optB88-vdW on rev-vdW-DF2 geometries gives an ordered monolayer of the alcohol C8H18O (R-OH → RO* + ½ H2, R = octyl) on bare (110)-oriented NiAl surface (coverage 4.33 molecules nm⁻², 1 per surface cell) (remark: not checked against measurements) an energy of reaction per attached molecule starting from the unfunctionalised substrate and the gas (negative if downhill) of -1.91 eV.
RPBE//rev-vdW-DF2 predicts that HCN on Al-terminated Ni2Al3(10-11) (remark: the same calculation in rev-vdW-DF2 missed its lab check on binding energies) has a harmonic Gibbs free energy of adsorption at 10 Pa and 200 °C of -0.47 eV, a harmonic Gibbs free energy of adsorption at 10 Pa and 300 °C of -0.20 eV and a harmonic Gibbs free energy of adsorption at 10 Pa and 400 °C of 0.06 eV.